DFT results

At the GGA-PBEsol level, Zr on W's site in W (Im-3m) (remark: this method missed its lab check) shows a formation energy change ΔE_form for a -1.5% hydrostatic change in cell volume of 115 meV, a formation energy change ΔE_form for a +1.5% hydrostatic change in cell volume of -118 meV, a ΔE_f at -2% biaxial strain in the (110) plane of 172 meV, a ΔE_f at +2% biaxial strain in the (110) plane of -194 meV, a ΔE_f at -1% strain under uniaxial stress along [100] of 34 meV and a ΔE_f at +1% strain under uniaxial stress along [100] of -35 meV.

At the HSE level, a defect pair of an Al substitutional on Hf and interstitial Li in monoclinic HfO₂ (P2₁/c) (lowest formation energy configuration for each q) (remark: not checked against measurements) shows a ΔE_f (q = 0) at a hydrostatic volume change ΔV/V_0 = -1.5% of -56 meV, a ΔE_f (q = 0) at a hydrostatic volume change ΔV/V_0 = +1.5% of 60 meV, a change in defect formation energy at -2% biaxial strain in the (001) plane for charge state 0 of -312 meV, a change in defect formation energy at +2% biaxial strain in the (001) plane for charge state 0 of 239 meV, a formation energy relative to the unstrained crystal at -1% strain under [100] uniaxial stress, defect charge 0 of -25 meV and a formation energy relative to the unstrained crystal at +1% strain under [100] uniaxial stress, defect charge 0 of 28 meV.

According to HSE, C on Al's site next to interstitial O in α-Al2O3 (R-3c) (in its lowest form at each charge) (remark: not checked against measurements) has a change in charged-state formation energy at E_F = VBM, q = -1, hydrostatic ΔV/V = -1.5% of 358 meV, a change in charged-state formation energy at E_F = VBM, q = -1, hydrostatic ΔV/V = +1.5% of -362 meV, an E_form(ε_biax = -2%) − E_form(ε_biax = 0), (001) plane, q = -1, E_F = E_V of 947 meV, an E_form(ε_biax = +2%) − E_form(ε_biax = 0), (001) plane, q = -1, E_F = E_V of -1167 meV, a strain-induced shift in formation energy for the lowest-energy defect orientation, uniaxial stress along [100], -1% strain, q = -1, E_F = E_VBM of 100 meV and a strain-induced shift in formation energy for the lowest-energy defect orientation, uniaxial stress along [100], +1% strain, q = -1, E_F = E_VBM of -252 meV.

According to HSE, a defect pair of a B substitutional on Al and an Al vacancy in wurtzite AlN (P6₃mc) (lowest formation energy configuration for each q) (remark: not checked against measurements) has a change in charged-state formation energy at E_F = VBM, q = -2, hydrostatic ΔV/V = -1.5% of -103 meV, a change in charged-state formation energy at E_F = VBM, q = -2, hydrostatic ΔV/V = +1.5% of 82 meV, an E_form(ε_biax = -2%) − E_form(ε_biax = 0), (001) plane, q = -2, E_F = E_V of 184 meV, an E_form(ε_biax = +2%) − E_form(ε_biax = 0), (001) plane, q = -2, E_F = E_V of -385 meV, a strain-induced shift in formation energy for the lowest-energy defect orientation, uniaxial stress along [100], -1% strain, q = -2, E_F = E_VBM of 30 meV and a strain-induced shift in formation energy for the lowest-energy defect orientation, uniaxial stress along [100], +1% strain, q = -2, E_F = E_VBM of -94 meV.

At the HSE level, a C substitutional on O in rutile SnO₂ (lowest formation energy configuration for each q) (remark: the supercell may bias an open shell's anisotropy; not checked against measurements) shows a change in charged-state formation energy at E_F = VBM, q = -1, hydrostatic ΔV/V = -1.5% of 158 meV, a change in charged-state formation energy at E_F = VBM, q = -1, hydrostatic ΔV/V = +1.5% of -155 meV, an E_form(ε_biax = -2%) − E_form(ε_biax = 0), (001) plane, q = -1, E_F = E_V of 263 meV, an E_form(ε_biax = +2%) − E_form(ε_biax = 0), (001) plane, q = -1, E_F = E_V of -226 meV, a strain-induced shift in formation energy for the lowest-energy defect orientation, uniaxial stress along [100], -1% strain, q = -1, E_F = E_VBM of 27 meV and a strain-induced shift in formation energy for the lowest-energy defect orientation, uniaxial stress along [100], +1% strain, q = -1, E_F = E_VBM of -24 meV.

According to HSE, a vacancy of O next to a vacancy of O in wurtzite BeO (P63mc) (in its lowest form at each charge) (remark: not checked against measurements) has a ΔE_f (q = 0) at a hydrostatic volume change ΔV/V_0 = -1.5% of -87 meV, a ΔE_f (q = 0) at a hydrostatic volume change ΔV/V_0 = +1.5% of 72 meV, a change in defect formation energy at -2% biaxial strain in the (001) plane for charge state 0 of -226 meV, a change in defect formation energy at +2% biaxial strain in the (001) plane for charge state 0 of 104 meV, a formation enthalpy change of the defect in charge state 0 with uniaxial loading along [100] to -1% strain, preferred orientation of -36 meV and a formation enthalpy change of the defect in charge state 0 with uniaxial loading along [100] to +1% strain, preferred orientation of 26 meV.

According to HSE, an Ag substitutional on Zr in monoclinic ZrO₂ (lowest formation energy configuration for each q) (remark: not checked against measurements) has a change in charged-state formation energy at E_F = VBM, q = -3, hydrostatic ΔV/V = -1.5% of 221 meV, a change in charged-state formation energy at E_F = VBM, q = -3, hydrostatic ΔV/V = +1.5% of -207 meV, an E_form(ε_biax = -2%) − E_form(ε_biax = 0), (001) plane, q = -3, E_F = E_V of 703 meV, an E_form(ε_biax = +2%) − E_form(ε_biax = 0), (001) plane, q = -3, E_F = E_V of -623 meV, a ΔE_f (q = -3, E_F = E_VBM) at -1% strain under uniaxial stress along [100] of 155 meV and a ΔE_f (q = -3, E_F = E_VBM) at +1% strain under uniaxial stress along [100] of -166 meV.

According to HSE, a defect pair of an O vacancy and interstitial H in alpha-quartz SiO₂ (P3₂21) (lowest formation energy configuration for each q) (remark: not checked against measurements) has a change in charged-state formation energy at E_F = VBM, q = -1, hydrostatic ΔV/V = -1.5% of -11 meV, a change in charged-state formation energy at E_F = VBM, q = -1, hydrostatic ΔV/V = +1.5% of 11 meV, an E_form(ε_biax = -2%) − E_form(ε_biax = 0), (001) plane, q = -1, E_F = E_V of -10 meV, an E_form(ε_biax = +2%) − E_form(ε_biax = 0), (001) plane, q = -1, E_F = E_V of 13 meV, a strain-induced shift in formation energy for the lowest-energy defect orientation, uniaxial stress along [100], -1% strain, q = -1, E_F = E_VBM of -12 meV and a strain-induced shift in formation energy for the lowest-energy defect orientation, uniaxial stress along [100], +1% strain, q = -1, E_F = E_VBM of -17 meV.

According to HSE, a defect pair of the N self-interstitial and the N self-interstitial in wurtzite GaN (lowest formation energy configuration for each q) (remark: not checked against measurements) has a ΔE_f (q = 0) at a hydrostatic volume change ΔV/V_0 = -1.5% of 365 meV, a ΔE_f (q = 0) at a hydrostatic volume change ΔV/V_0 = +1.5% of -356 meV, a change in defect formation energy at -2% biaxial strain in the (001) plane for charge state 0 of 658 meV, a change in defect formation energy at +2% biaxial strain in the (001) plane for charge state 0 of -642 meV, a formation enthalpy change of the defect in charge state 0 with uniaxial loading along [100] to -1% strain, preferred orientation of 14 meV and a formation enthalpy change of the defect in charge state 0 with uniaxial loading along [100] to +1% strain, preferred orientation of -176 meV.

At the GGA-PBEsol level, a Cu substitutional on Ta in θ-TaN (remark: not checked against measurements) shows a formation energy change ΔE_form for a -1.5% hydrostatic change in cell volume of -61 meV, a formation energy change ΔE_form for a +1.5% hydrostatic change in cell volume of 49 meV, a ΔE_f at -2% biaxial strain in the (001) plane of 40 meV, a ΔE_f at +2% biaxial strain in the (001) plane of -128 meV, a ΔE_f at -1% strain under uniaxial stress along [100] of 18 meV and a ΔE_f at +1% strain under uniaxial stress along [100] of -12 meV.

According to HSE, a Sc substitutional on La in hexagonal La₂O₃ (P-3m1) (lowest formation energy configuration for each q) (remark: not checked against measurements) has a ΔE_f (q = 0) at a hydrostatic volume change ΔV/V_0 = -1.5% of -60 meV, a ΔE_f (q = 0) at a hydrostatic volume change ΔV/V_0 = +1.5% of 40 meV, a change in defect formation energy at -2% biaxial strain in the (001) plane for charge state 0 of -276 meV, a change in defect formation energy at +2% biaxial strain in the (001) plane for charge state 0 of 208 meV, a formation enthalpy change of the defect in charge state 0 with uniaxial loading along [100] to -1% strain, preferred orientation of -26 meV and a formation enthalpy change of the defect in charge state 0 with uniaxial loading along [100] to +1% strain, preferred orientation of 15 meV.

According to HSE, a defect pair of substitutional As and substitutional N in cubic diamond (C) (lowest formation energy configuration for each q) (remark: the pair may not be bound) has a change in charged-state formation energy at E_F = VBM, q = +2, hydrostatic ΔV/V = -1.5% of 474 meV, a change in charged-state formation energy at E_F = VBM, q = +2, hydrostatic ΔV/V = +1.5% of -461 meV, a ΔE_f at -2% biaxial strain in the (001) plane, lowest-energy defect orientation, q = +2, E_F = E_VBM of 1405 meV, a ΔE_f at +2% biaxial strain in the (001) plane, lowest-energy defect orientation, q = +2, E_F = E_VBM of -571 meV, a strain-induced shift in formation energy for the lowest-energy defect orientation, uniaxial stress along [110], -1% strain, q = +2, E_F = E_VBM of 366 meV and a strain-induced shift in formation energy for the lowest-energy defect orientation, uniaxial stress along [110], +1% strain, q = +2, E_F = E_VBM of -155 meV.